Simulation summary

compound, symmetry, system, theory, surface energy σ [J/m2]
Ho₃Tl(221), Pm3̄m, -, r2SCAN, 1.13
MgScAlO₄(001), P2₁/m, -, r2SCAN, 0.62
Mg2Fe2Ti2VO4(PO4)5, P1, (101) surface, r2SCAN+U, 0.73
Mg₁₆Cd₇SnTe₈Se₁₆(131̄), Pm, -, r2SCAN, 0.36